Computed values

| compound | space group | case | method | remark | result | observed |
|---|---|---|---|---|---|---|
| Na<sub>2</sub>TiNiH<sub>6</sub> | P4/mmm, No. 123 | wavelength: 1064, thickness: 10 | PBEsol | - | minimum plasma energy over polarizations 2.54 eV; optical reflectivity at a wavelength of 1064 nm 66 %; plasmonic figure of merit −ε′/ε″ at 1064 nm 0.92; perceptual lightness L* 70; colour coordinate a* 1; colour coordinate b* 23 | - |
| LiCaAl | Imma, No. 74 | - | r2SCAN, from the optical spectrum | - | intraband plasma frequency 4.46 eV | - |
| Li<sub>3</sub>AuSn | R3m, No. 160 | - | r2SCAN+rVV10 | - | ρ 6.66 g/cm³; ΔE vs. competing phases 5 meV per atom; cohesive energy (E<sub>coh</sub>) 2.91 eV atom⁻¹; total DOS at the Fermi energy 0.23 per eV per atom | - |
| Mg(SCN)<sub>2</sub> | C2/m, No. 12 | - | LDA, of the electrons alone, at long wavelengths | - | refractive index 1.983; optical anisotropy Δn 0.587 | - |
| KTa(PO4)2 | C2/c | - | r2SCAN | - | ρ 3.74 g/cm³; ΔE vs. competing phases -7 meV per atom; cohesive energy (E<sub>coh</sub>) 5.86 eV atom⁻¹ | - |
| Cs<sub>2</sub>LiTlF<sub>6</sub> | R-3m, No. 166 | - | r2SCAN | - | V/N 17.5 Å^3/atom | - |
| CaPtN | P4<sub>2</sub>/mmc, No. 131 | - | r2SCAN+rVV10 | - | width of the energy window where the principal components of Re ε differ in sign 1.40 eV; C* value in CIELAB colour space 15; perceptual lightness L* 69; colour coordinate a* 9; colour coordinate b* 11; minimum plasma energy over polarizations 0.97 eV | - |
| BaTi<sub>3</sub>Bi<sub>4</sub> | Fmmm, No. 69 | - | r2SCAN | - | E<sub>f</sub> -0.52 eV atom⁻¹ | - |
| Ba<sub>4</sub>AgPbP | I2<sub>1</sub>2<sub>1</sub>2<sub>1</sub>, No. 24 | - | r2SCAN | - | E<sub>f</sub> -0.73 eV atom⁻¹ | - |
| AlNbO<sub>4</sub> | P2/c, No. 13 | - | r2SCAN | - | low-frequency dielectric constant 22.1 | AlNbO4 (C2/m): static permittivity = 12 (ceramic, microwave frequency) |
| alpha-NaN<sub>3</sub> | - | - | r2SCAN | without LO-TO splitting | highest phonon wavenumber at q = 0 (without LO–TO splitting) 2189 1/cm | - |
| CuAuCl<sub>4</sub> | C2/c, No. 15 | - | r2SCAN, averaged at 300 K | - | average effective mass of holes 3.48 m_0 | - |